Calculated properties

We ran r2SCAN+rVV10 on rocksalt NdTe and found that its bulk modulus B$_0$ is 65 GPa.